Calculated properties

compound & symmetry & case & method & remark & result \\
\hline
NbPt3 & Pmmn & +1% biaxial strain in the (100) plane & DFT-r2SCAN & - & average DOS within approximately ±0.2 eV of the Fermi level 0.560 states/eV per atom; energy difference ΔE with respect to the unstrained lattice 4.350 meV/atom; mean biaxial stress (tension positive) 4.382 GPa \\
Hf$_3$In$_2$ & R$\bar{3}$m & - & r2SCAN-L & - & average DOS within approximately ±0.2 eV of the Fermi level 0.939 states/eV per atom \\
WPtTe$_4$ & P2/m & - & rev-vdW-DF2 & doubtful: the average over energy may be far from the value at the Fermi level itself, and can even change the other way & average DOS within approximately ±0.2 eV of the Fermi level 0.614 states/eV per atom \\
AlB2-type tungsten diboride & P6/mmm & - & DFT-r2SCAN & - & average DOS within approximately ±0.2 eV of the Fermi level 0.443 states/eV per atom; average v$_F$ 7.521 10⁵ m/s; shear modulus (VRH average) 161.5 GPa; Hill Young's modulus E$_H$ 419.3 GPa; second-order elastic constant C$_{11}$ 648.6 GPa; second-order elastic constant C$_{12}$ 153.6 GPa \\
Hf$_5$Cd$_4$Al & P4/mmm & +0.5% (001) biaxial strain & DFT-r2SCAN & - & average DOS within approximately ±0.2 eV of the Fermi level 0.833 states/eV per atom; energy difference ΔE with respect to the unstrained lattice 0.285 meV/atom; mean biaxial stress (tension positive) 0.430 GPa \\
Ga$_3$PBiSb & P3m1 & - & DFT-r2SCAN & - & average DOS within approximately ±0.2 eV of the Fermi level 0.080 states/eV per atom \\
SrMg$_2$Hg$_2$ & I4/mmm & - & HISS & - & average DOS within approximately ±0.2 eV of the Fermi level 0.481 states/eV per atom; second-order elastic constant C$_{11}$ 30.08 GPa; second-order elastic constant C$_{12}$ 44.13 GPa; second-order elastic constant C$_{13}$ 34.37 GPa; second-order elastic constant C$_{33}$ 61.23 GPa; second-order elastic constant C$_{44}$ 24.53 GPa \\
InGaAs$_2$ & Cmmm & - & WC & - & average DOS within approximately ±0.2 eV of the Fermi level 0.505 states/eV per atom \\
PdSn$_4$ & Ccce & uniaxial [100] strain of +2% & WC & doubtful & average DOS within approximately ±0.2 eV of the Fermi level 0.417 states/eV per atom \\
BaCoGa$_6$ & P4/mmm & - & MS-PBEl & - & average DOS within approximately ±0.2 eV of the Fermi level 0.443 states/eV per atom \\
Co$_3$NiAl$_2$ & Cm & +1.6% (100) biaxial strain & optB88-vdW & - & average DOS within approximately ±0.2 eV of the Fermi level 1.156 states/eV per atom; spin polarization near E$_F$ -45.03 %; max. atomic spin moment m$_s$ 1.135 Bohr magnetons \\
HfV$_2$NiSi$_4$ & Pm & - & DFT-PBEsol & - & average DOS within approximately ±0.2 eV of the Fermi level 0.634 states/eV per atom \\
Pd7In & I4/mmm & -1.5% uniaxial strain along [001] & DFT-r2SCAN & - & average DOS within approximately ±0.2 eV of the Fermi level 1.193 states/eV per atom; uniaxial normal stress (compression negative) -1.073 GPa \\
Mg$_2$AgAuO$_4$ & Cmmm & - & DFT-PBEsol & - & average DOS within approximately ±0.2 eV of the Fermi level 0.366 states/eV per atom \\
CuGe$_4$Se$_3$Te$_2$ & I4mm & - & LAK & - & average DOS within approximately ±0.2 eV of the Fermi level 0.357 states/eV per atom \\
NiCu$_4$ & I4/mmm & - & PBEsol+SOC & - & average DOS within approximately ±0.2 eV of the Fermi level 0.541 states/eV per atom \\